Simulation summary

crystal & symmetry & system & method & volume-normalized absorption cross-section of a small spherical particle in water, averaged over λ = 400–700 nm [μm² per μm³] & volume-normalized absorption cross-section of a small spherical particle in water, averaged over λ = 700–1350 nm [μm² per μm³] & mean imaginary relative permittivity ε″ due to interband transitions in the 800–2500 nm range \\
\hline
Ca3Ni2 & I4/mmm & wavelength: 633, thickness: 10 & r2SCAN & 30.8 & 9.2 & 22.6 \\
Li25Lu6Ir5 & P4/mmm & wavelength: 633, thickness: 10 & r2SCAN & 55.7 & 4.1 & 17.1 \\
Cu16Si11O24 & P-4 & wavelength: 633, thickness: 10 & r2SCAN & 31.3 & 15.1 & 5.7 \\
MgIrSn & F-43m & wavelength: 633, thickness: 10 & PBEsol & 23.2 & 4.6 & 23.5 \\
BaPdAl3 & I4mm & wavelength: 633, thickness: 10 & PBEsol & 20.9 & 4.6 & 42.3 \\